* a-SiO2 slab with 4.1 surface OH per nm², reaction O-H* + RuO4 → O-RuO3(OH)* at a full inhibitor layer of octylphosphonic acid (bound by OctPO3H2 + OH* → PC8H18O3* + H2O; 4.1 per nm²), less one molecule per cell,, at a gas pressure of 10 Pa, in a 1.45 nm² simulation cell: transition-state theory on rev-vdW-DF2//r2SCAN+rVV10 (remark: not checked against measurements; an unconfirmed saddle; one patch of a glass that a learned potential made; the product can fall back, so it assumes a further step that takes 1 s; the reference layer relaxed to a lower form; the slab has a lower form; with estimated vibrations) log10(net TOF / s⁻¹) at 150 °C, without competing reactions -23.2, log10(net TOF / s⁻¹) at 250 °C, without competing reactions -21.1, log10(net TOF / s⁻¹) at 350 °C, without competing reactions -19.6
* bare Ru(0001) slab, reaction MoO2Cl2 → MoO2Cl* + Cl* at a full inhibitor layer of butylphosphonic acid (bound by BuPO3H2 → PC4H10O3* + ½ H2; 5.7 per nm²), less one molecule per cell,, at a gas pressure of 10 Pa, in a 1.57 nm² simulation cell: transition-state theory on r2SCAN+rVV10 (remark: not checked against measurements; from a constrained structure, not a true saddle; the product can fall back, so it assumes a further step that takes 1 s; the reference layer relaxed to a lower form; with estimated vibrations) log10(net TOF / s⁻¹) at 250 °C, without competing reactions -3.2, log10(net TOF / s⁻¹) at 400 °C, without competing reactions -2.5, log10(net TOF / s⁻¹) at 550 °C, without competing reactions -2.0
* bare W(110), reaction [C5H7O2]* + HfCl4 → Cl* + [C5H7O2]HfCl3* at a full inhibitor layer of acetylacetone (enol) (bound by Hacac → C5H7O2* + ½ H2; 2.7 per nm²), 1.48 nm² cell, gas at 10 Pa: transition-state theory on rev-vdW-DF2//r2SCAN+rVV10 (remark: not checked against measurements; a higher saddle may lie on the way; an unconfirmed saddle; the product can fall back, so it assumes a further step that takes 1 s; with estimated vibrations) log10(net TOF / s⁻¹) at 150 °C, without competing reactions -15.9, log10(net TOF / s⁻¹) at 250 °C, without competing reactions -15.5, log10(net TOF / s⁻¹) at 350 °C, without competing reactions -15.2
* amorphous Si3N4, surface groups: 4.3 NH2/nm² + 4.3 NH/nm², reaction [C5HF6O2]* + MoO2Cl2 → Cl* + [C5HF6O2]MoO2Cl at a full inhibitor layer of hexafluoroacetylacetone (enol) (bound by Hhfac + NH2* → C5HO2F6* + NH3; 1.7 per nm²), at a gas pressure of 10 Pa, in a 1.16 nm² simulation cell: transition-state theory on rev-vdW-DF2//r2SCAN+rVV10 (remark: not checked against measurements; its edge-sharing tetrahedra may be unusually reactive; one patch of a glass that a learned potential made; the slab has a lower form; with estimated vibrations) log10(net TOF / s⁻¹) at 250 °C, without competing reactions -14.8, log10(net TOF / s⁻¹) at 400 °C, without competing reactions -11.8, log10(net TOF / s⁻¹) at 550 °C, without competing reactions -9.8
* a-Al2O3 slab with 7.2 surface OH per nm², reaction MoCp2H2 → MoH(C5H5)2* + H* (MoCp2H2 = bis(cyclopentadienyl)dihydridomolybdenum), at a gas pressure of 10 Pa, in a 1.11 nm² simulation cell: transition-state theory on HSE06-D3(BJ)//r2SCAN+rVV10 (remark: r2SCAN+rVV10 missed its lab check on sticking probabilities; one patch of a glass that a learned potential made; the product can fall back, so it assumes a further step that takes 1 s; the slab has a lower form; with estimated vibrations) log10(net TOF / s⁻¹) at 150 °C, without competing reactions -23.3, log10(net TOF / s⁻¹) at 250 °C, without competing reactions -21.2, log10(net TOF / s⁻¹) at 350 °C, without competing reactions -20.0, log10(net TOF / s⁻¹) at 450 °C, without competing reactions -19.2
* a-HfO2 slab with 6.7 surface OH per nm², reaction O-[C3H9Si]* + HfCp(NMe2)3 → O-Hf(C5H5)(NMe2)2* + [C3H9Si]NMe2 (HfCp(NMe2)3 = (cyclopentadienyl)tris(dimethylamido)hafnium) at a full inhibitor layer of (dimethylamino)trimethylsilane (bound by SiMe3(NMe2) + H* → SiC3H9* + C2H7N; 2.5 per nm²), at a gas pressure of 10 Pa, in a 1.19 nm² simulation cell: transition-state theory on r2SCAN+rVV10 (remark: not checked against measurements; a higher saddle may lie on the way; from a constrained structure, not a true saddle; one patch of a glass that a learned potential made; other bonds change too; the separated products may be too high; the true top may be higher; with estimated vibrations) log10(net TOF / s⁻¹) at 150 °C, without competing reactions -28.4, log10(net TOF / s⁻¹) at 250 °C, without competing reactions -24.3, log10(net TOF / s⁻¹) at 350 °C, without competing reactions -21.6